Calculated properties

MoO9W2 in P-3m1 by GGA-PBEsol => calculated electronic band gap 0.29 eV